Computed values

Crystal  Space group  Case  Theory  Remark  Result
TaNb7P8  Amm2  neutral Nb vacancy (site 3 of 5), 32-atom cell  DFT-r2SCAN  -  calculated gap between filled and empty levels 0.000 eV
GdCu2O4  #88  neutral interstitial H atom, 28-atom cell  HISS  -  net spin moment of the cell 33 μB; largest spin moment on one atom 6.949 μB
PtSSe  #164  nanosheet, 2 layers  rev-vdW-DF2  -  ionization energy 6.04 eV
SrInP  #129  -  SCAN+rVV10  -  density of states within about 0.4 eV of the Fermi level 0.269 states/eV per atom
Co5Ni4  #139  -  BEEF-vdW  -  density of states within about 0.4 eV of the Fermi level 1.063 states/eV per atom; spin polarisation near the Fermi level -66.84 %; largest spin moment on one atom 1.660 μB
SrNiF6  R-3m  (11-20) surface, 10.7 Å film  DFT-HSE06  -  mean distance to the nearest neighbour 1.869 Å; distance between the film's outermost nuclei 9.697 Å; shortest distance between two atoms 1.750 Å
SrAgCu2Sb2  #164  substitutional La impurity at the Sr site, 1 in 4  SG4  -  substitution energy -0.75 eV
PdNb2Se6  #12  -  r2SCAN+rVV10  -  lattice constant a 12.60 Å; lattice constant b 3.386 Å; lattice constant c 10.47 Å
LaRhGa  -  (10-10) film, about 12 Å thick (on the ordered crystal's own axes), with Y for the outermost La  DFT-r2SCAN  -  density of states within about 0.2 eV of the Fermi level 0.697 states/eV per atom
scandium digermanide  #63  (001) facet, 9.4 Å film  BEEF-vdW  -  density of states within about 0.2 eV of the Fermi level 0.423 states/eV per atom
La3Co3Ni3As5P  #1  middle pair  DFT-PBEsol  doubtful: the reference from which the result counts may be unsound  interaction energy of the pair (negative for attraction) 0.154 eV
CaY4Pt5  -  film with its surfaces parallel to the (101) planes, about 10 Å thick ({510} on the underlying cubic axes), with Ni for the outermost Pt  N12  -  density of states within about 0.2 eV of the Fermi level 0.610 states/eV per atom
CrB-type YGe  -  (100) facet, 10.6 Å film  PBEsol+D3(BJ)  -  work function 3.78 eV
Ru2B3  P63/mmc  Cl substituting for B (6-fold site), 1 in 24  TM  -  density of states within about 0.4 eV of the Fermi level 0.363 states/eV per atom
WPtAu  #129  (100) facet, 5.5 Å film  HSEsol  doubtful: it includes the strain energy of another functional's geometry  surface energy 2.20 J/m2
Sc6RuGe2  #189  (10-10) facet, 18.7 Å film  DFT-HSE06  -  calculated band gap 0.00 eV